{"formula": "(110)-oriented Y2ZnIn surface", "sg": "P4/mmm", "case": "film 10.1 angstroms in thickness", "xc": "hybrid DFT (HSE06)", "calculated VBM–CBM gap [eV]": 0.0}
{"formula": "ScCuGa2", "sg": "P4/mmm", "case": "point defect Zr_{Sc}, substitution level 1/8", "xc": "DFT-PBEsol", "electronic DOS in a window of about ±0.4 eV centered on the Fermi energy [states/eV per atom]": 0.472}
{"formula": "MnAgZn", "sg": "P4/nmm", "case": "point defect C_{i}⁰, 24-atom cell, chemical potentials of the pure elements", "xc": "DFT-PBEsol", "remark": "doubtful: the cells may be in different spin or electronic states, so their differences needn't come from the stated change", "defect formation energy [eV]": 0.6}
{"formula": "Ru3CoAl4", "sg": "I4/mmm", "xc": "vdW-DF-cx", "calculated VBM–CBM gap [eV]": 0.0}
{"formula": "Sc5IrZn4", "sg": "P4/mmm", "xc": "hybrid DFT (HSE06)", "calculated VBM–CBM gap [eV]": 0.0}
{"formula": "BaSe2S", "sg": "P-421m", "case": "point defect Ca_{Ba}, substitution level 1/8", "xc": "hybrid DFT (HSE06)", "calculated largest gap near EF [eV]": 1.990, "calculated E_gap (HOMO-LUMO) [eV]": 1.990}
{"formula": "Ir2RhNiAl4", "sg": "P4mm", "case": "neutral Al vacancy (next to 6 Al, 4 Ir and 4 Ni), 32-atom cell", "xc": "hybrid DFT (HSE06)", "electronic DOS in a window of about ±0.4 eV centered on the Fermi energy [states/eV per atom]": 0.172}
{"formula": "(100)-oriented SrMnSb2 surface", "sg": "P4/nmm", "case": "film 4.4 angstroms in thickness", "xc": "hybrid DFT (HSE06)", "remark": "not the ground state", "calculated VBM–CBM gap [eV]": 0.0}
{"formula": "AgBSe2", "sg": "I-42d", "case": "(110) surface, 6.0 Å film", "xc": "TM", "calculated minimum vertical band gap [eV]": 1.784}
{"formula": "(010)-oriented Mg2GaGe surface", "sg": "P21/m", "case": "film 6.0 angstroms in thickness", "xc": "AM05", "remark": "doubtful: it includes the strain energy of another functional's geometry", "surface energy γ [J m⁻²]": 0.8}
{"formula": "NbWMo2Se8", "sg": "Imm2", "xc": "optB88-vdW", "remark": "doubtful: the cell's symmetry or starting geometry may have kept it from a lower structure", "electronic DOS in a window of about ±0.4 eV centered on the Fermi energy [states/eV per atom]": 0.289}
{"formula": "MgNiP2O7", "sg": "C2", "xc": "DFT-PBEsol", "largest atomic spin magnetic moment [μ_B]": 1.620}
{"formula": "La6CoZn2", "sg": "P-62m", "case": "point defect Cu_{Zn}, substitution level 1/6", "xc": "hybrid DFT (HSE06)", "substitution energy E_sub [eV]": 0.4}
{"formula": "InAlSe2", "sg": "P-1", "xc": "DFT-PBEsol", "Debye temperature (elastic) [K]": 176.9}
{"formula": "(110)-oriented MgTaIrZn surface", "sg": "F-43m", "case": "film 4.4 angstroms in thickness", "xc": "MACE-MPA-0 (machine-learned potential)", "surface energy γ [J m⁻²]": 1.2}
{"formula": "Sr2Fe3O3S2", "sg": "Pbam", "case": "point defect Bi_{S}, substitution level 1/8", "xc": "DFT-PBEsol", "electronic DOS in a window of about ±0.4 eV centered on the Fermi energy [states/eV per atom]": 0.562, "electron spin polarization in an energy window around EF [%]": -41.02, "total magnetic moment per cell [μ_B]": 41.46, "largest atomic spin magnetic moment [μ_B]": 3.088}
{"formula": "Ca2Pd4InSn", "sg": "P-3m1", "xc": "DFT-PBEsol", "lowest ω_opt(Γ) (< 0 if imaginary) [1/cm]": 56.43}
{"formula": "(100)-oriented TiCu4 surface", "sg": "Pnma", "case": "film 8.9 angstroms in thickness", "xc": "DFT (LDA)", "remark": "doubtful: it includes the strain energy of another functional's geometry", "surface energy γ [J m⁻²]": 2.3}
{"formula": "TaGe2", "sg": "P3212", "case": "Ga substituting for Ge, 1 in 18", "xc": "r²SCAN+SOC", "electronic DOS in a window of about ±0.4 eV centered on the Fermi energy [states/eV per atom]": 0.295}
{"formula": "(100)-oriented GaAl4AsSb4 surface", "sg": "Imm2", "case": "film 8.6 angstroms in thickness", "xc": "rev-vdW-DF2", "electron affinity (EA) [eV]": 4.2}
{"formula": "nickel selenite", "sg": "Pnma", "xc": "DFT-PBEsol", "remark": "not the ground state", "calculated VBM–CBM gap [eV]": 0.6}
{"formula": "BaSr2Cu3As3", "sg": "R32", "xc": "DFT (r2SCAN)", "formation energy from the elements [eV/atom]": -0.9}
{"formula": "Au5Sn", "sg": "R32", "case": "point defect Sb_{Au} (next to 9 Au and 3 Sn), substitution level 1/20", "xc": "DFT-PBEsol", "unit-cell edge length a [angstrom]": 5.243, "cell length c [angstrom]": 13.92, "average distance from the dopant site to its 12 nearest neighbors [angstrom]": 3.045, "ΔV/V (per-atom volumes) [%]": 3.021}
{"formula": "(100)-oriented KPdH surface", "sg": "Cmcm", "case": "film 10.9 angstroms in thickness", "xc": "vdW-DF2", "E_vac − E_VBM [eV]": 3.5}